Simulation summary

Q: What does r²SCAN give for Ru-99 Moessbauer spectrometry of CaRh2RuO6 (R3, no. 146)?
A: The Ru isomer shift relative to Ru metal is -0.30 mm/s, the nuclear quadrupole coupling constant of ruthenium is 1.33 mm/s and the EFG tensor eigenvalue V_zz for Ru is 17.2 ×10²¹ V/m².

Task: estimate the r²SCAN result for Ru-99 Moessbauer spectrometry of MgWRu2 (Fm-3m, no. 225).
Answer: Ru isomer shift relative to Ru metal -0.14 mm/s and nuclear quadrupole coupling constant of ruthenium 0.00 mm/s

Q: What does r²SCAN give for Ru-99 Moessbauer spectrometry of K3RuH7 (Fmm2, no. 42)?
A: The Ru isomer shift relative to Ru metal is -0.12 mm/s, the nuclear quadrupole coupling constant of ruthenium is -0.74 mm/s, the EFG tensor eigenvalue V_zz for Ru is -9.60 ×10²¹ V/m² and the asymmetry parameter of the electric field gradient at Ru is 0.07.

Task: estimate the r²SCAN result for the 99Ru Mössbauer spectrum of Zr4RuPd (Cmmm).
Answer: Ru isomer shift relative to Ru metal 0.10 mm/s, nuclear quadrupole coupling constant of ruthenium -0.41 mm/s, EFG tensor eigenvalue V_zz for Ru -5.34 ×10²¹ V/m² and asymmetry parameter of the electric field gradient at Ru 0.06